DFT results

orthorhombic HfIr2 (Cmmm); MACE-MPA-0 (machine-learned potential); Hill shear modulus: 111.6 GPa; Hill-averaged Young's modulus: 288.3 GPa; Poisson's ratio ν_H in the Hill approximation: 0.292; longitudinal sound speed in the polycrystalline material: 4.455 km/s; transverse acoustic velocity v_T in polycrystalline form: 2.416 km/s; θ_D^el: 316.6 K
tetragonal MnZn3Te4 (P-42m); PET-OMat-S+D3(BJ) (machine-learned potential); Hill shear modulus: 16.36 GPa; Hill-averaged Young's modulus: 44.25 GPa; elastic stiffness c11: 62.56 GPa; elastic stiffness c12: 43.84 GPa; elastic stiffness c13: 43.78 GPa; elastic stiffness c33: 62.53 GPa
trigonal ordered Hf0.5Zr1.5In (P-3m1); PET-OMAD-S (machine-learned potential); Hill shear modulus: 46.40 GPa; Hill-averaged Young's modulus: 120.9 GPa; maximum zone-centre phonon frequency ω_max of the modelled cell: 201.3 cm^-1; ΔH_mix relative to Zr2In (P63/mmc) and Hf2In (P63/mmc): -3.430 meV atom⁻¹; Poisson's ratio ν_H in the Hill approximation: 0.303; longitudinal sound speed in the polycrystalline material: 4.323 km/s
hexagonal Li2Ca2PAs (P-6m2); MACE-MPA-0 (machine-learned potential); Hill shear modulus: 33.97 GPa; Hill-averaged Young's modulus: 82.16 GPa; elastic stiffness c11: 103.1 GPa; elastic stiffness c12: 29.59 GPa; elastic stiffness c13: 24.50 GPa; elastic stiffness c33: 69.13 GPa
monoclinic KSbO2 (C2/c); r²SCAN; Hill shear modulus: 18.81 GPa; Hill-averaged Young's modulus: 47.10 GPa; Poisson's ratio ν_H in the Hill approximation: 0.252; longitudinal sound speed in the polycrystalline material: 3.650 km/s; transverse acoustic velocity v_T in polycrystalline form: 2.101 km/s
monoclinic K3MgCdBiO6 (C2); PET-OMat-S (machine-learned potential); Hill shear modulus: 40.84 GPa; Hill-averaged Young's modulus: 103.6 GPa; Poisson's ratio ν_H in the Hill approximation: 0.269; longitudinal sound speed in the polycrystalline material: 5.024 km/s; transverse acoustic velocity v_T in polycrystalline form: 2.826 km/s; θ_D^el: 378.5 K
tetragonal TaPd2Zn (P4/mmm); MACE-MPA-0 (machine-learned potential); Hill shear modulus: 65.83 GPa; Hill-averaged Young's modulus: 174.4 GPa; elastic stiffness c11: 243.0 GPa; elastic stiffness c12: 120.8 GPa; elastic stiffness c13: 132.2 GPa; elastic stiffness c33: 231.8 GPa
tetragonal CuBS2 (I-42d); GGA-PBEsol; Hill shear modulus: 67.35 GPa; Hill-averaged Young's modulus: 171.8 GPa; elastic stiffness c11: 191.1 GPa; elastic stiffness c12: 98.70 GPa; elastic stiffness c13: 97.31 GPa; elastic stiffness c33: 180.3 GPa
trigonal MgBi2O6 (P-31m); GGA-PBEsol; Hill shear modulus: 46.58 GPa; Hill-averaged Young's modulus: 121.3 GPa; elastic stiffness c11: 212.1 GPa; elastic stiffness c12: 112.9 GPa; elastic stiffness c13: 60.23 GPa
rhombohedral YTiP2 (R-3m); PET-MAD-S 1.6 (machine-learned potential); Hill shear modulus: 64.31 GPa; Hill-averaged Young's modulus: 159.6 GPa; elastic stiffness c11: 183.8 GPa; elastic stiffness c12: 50.92 GPa; elastic stiffness c13: 73.48 GPa; elastic stiffness c33: 161.3 GPa
SrH2SnO2BrCl (Cm); GGA-PBEsol; Hill shear modulus: 13.51 GPa; Hill-averaged Young's modulus: 34.90 GPa; Poisson's ratio ν_H in the Hill approximation: 0.291; longitudinal sound speed in the polycrystalline material: 3.309 km/s; transverse acoustic velocity v_T in polycrystalline form: 1.795 km/s
HfTi2N2 (Immm); PET-MAD-S 1.6 (machine-learned potential); Hill shear modulus: 127.3 GPa; Hill-averaged Young's modulus: 312.7 GPa; Poisson's ratio ν_H in the Hill approximation: 0.229; longitudinal sound speed in the polycrystalline material: 6.642 km/s; transverse acoustic velocity v_T in polycrystalline form: 3.940 km/s; θ_D^el: 563.6 K
rhombohedral CaIn2TiO6 (R3); MACE-MPA-0+D3(BJ) (machine-learned potential); Hill shear modulus: 56.00 GPa; Hill-averaged Young's modulus: 149.0 GPa; elastic stiffness c11: 244.2 GPa; elastic stiffness c12: 128.7 GPa; elastic stiffness c13: 93.70 GPa; elastic stiffness c33: 208.8 GPa
orthorhombic WMoRuNi (Pmmm); PET-OMat-S (machine-learned potential); Hill shear modulus: 115.3 GPa; Hill-averaged Young's modulus: 302.2 GPa; Poisson's ratio ν_H in the Hill approximation: 0.310; longitudinal sound speed in the polycrystalline material: 5.679 km/s; transverse acoustic velocity v_T in polycrystalline form: 2.979 km/s; θ_D^el: 411.2 K
rhombohedral Pb3SiO6 (R-3); GGA-PBEsol; Hill shear modulus: 49.03 GPa; Hill-averaged Young's modulus: 131.0 GPa; elastic stiffness c11: 184.1 GPa; elastic stiffness c12: 98.46 GPa; elastic stiffness c13: 98.03 GPa
Ti3PtN (Pm-3m); MACE-MPA-0 (machine-learned potential); Hill shear modulus: 72.15 GPa; Hill-averaged Young's modulus: 192.3 GPa; elastic stiffness c11: 296.6 GPa; elastic stiffness c12: 138.5 GPa; elastic stiffness c44: 67.88 GPa; Poisson's ratio ν_H in the Hill approximation: 0.332